DFT results

Task: estimate the MEAM (force field) result for Cu2Pt [C2/m] (biaxial ε∥ = +1%, (001) plane).
Answer: energy difference ΔE with respect to the unstrained lattice 1.686 meV atom⁻¹ and mean in-plane stress σ∥ (positive = tensile) 2.066 GPa

Task: estimate the rigid-ion Morse (force field) result for TiZrBa2O6 [P4/mmm] (biaxial ε∥ = -0.75%, (001) plane).
Answer: energy difference ΔE with respect to the unstrained lattice 1.673 meV atom⁻¹ and mean in-plane stress σ∥ (positive = tensile) -2.637 GPa

Q: What does DFT (PBEsol) give for ordered Sn0.5Ge0.5O2 [Cmmm] (biaxial ε∥ = +3%, (001) plane)?
A: The energy difference ΔE with respect to the unstrained lattice is 18.34 meV atom⁻¹ and the mean in-plane stress σ∥ (positive = tensile) is 8.782 GPa.

Task: estimate the r2SCAN meta-GGA result for a sheet of BiSbSe2Te (-2% biaxial strain in its plane).
Answer: energy difference ΔE with respect to the unstrained lattice 6.843 meV atom⁻¹ and avg. in-plane σ2D (tension > 0) -1.878 N/m

Q: What does PET-MAD-S 1.6 (machine-learned potential) give for SrPSe3 [P2_1/c] (+1.5% biaxial strain parallel to (001), zero out-of-plane strain)?
A: The energy difference ΔE with respect to the unstrained lattice is 2.355 meV atom⁻¹ and the mean in-plane stress σ∥ (positive = tensile) is 0.878 GPa.

Q: What does MACE-MPA-0+D3(BJ) (machine-learned potential) give for TiSiC2 [P3m1] (biaxial ε∥ = +1.5%, (0001) plane)?
A: The energy difference ΔE with respect to the unstrained lattice is 4.526 meV atom⁻¹ and the mean in-plane stress σ∥ (positive = tensile) is 4.329 GPa.

Task: estimate the CHGNet 0.3.0 (machine-learned potential) result for CoMnB4 [Pmm2] (biaxial ε∥ = -1.2%, (001) plane).
Answer: energy difference ΔE with respect to the unstrained lattice 2.988 meV atom⁻¹ and mean in-plane stress σ∥ (positive = tensile) -4.733 GPa

Task: estimate the rigid-ion Morse (force field) result for ordered Ge0.75Si0.25O2 [Cmmm] (biaxial ε∥ = +1%, (001) plane).
Answer: energy difference ΔE with respect to the unstrained lattice 2.658 meV atom⁻¹ and mean in-plane stress σ∥ (positive = tensile) 4.543 GPa

Q: What does MACE-MPA-0 (machine-learned potential) give for ordered InP0.25Sb0.75 [Pmm2] (+1.2% uniaxial deformation along [001])?
A: The energy difference ΔE with respect to the unstrained lattice is 0.435 meV atom⁻¹ and the uniaxial tensile stress (negative in compression) is 0.353 GPa.

Task: estimate the PET-OMat-S (machine-learned potential) result for Ru2GeSi [P21] (+1.5% biaxial strain in the (001) plane).
Answer: energy difference ΔE with respect to the unstrained lattice 4.036 meV atom⁻¹ and mean in-plane stress σ∥ (positive = tensile) 3.102 GPa

Q: What does PET-OMat-S (machine-learned potential) give for TiZrHf2N4 [P2/m] (biaxial ε∥ = -0.5%, (001) plane)?
A: The energy difference ΔE with respect to the unstrained lattice is 0.729 meV atom⁻¹ and the mean in-plane stress σ∥ (positive = tensile) is -2.058 GPa.

Task: estimate the DFT (PBE) result for Cu3Ni2 [C2/m] (biaxial ε∥ = -1.2%, (001) plane).
Answer: energy difference ΔE with respect to the unstrained lattice 2.611 meV atom⁻¹ and mean in-plane stress σ∥ (positive = tensile) -2.911 GPa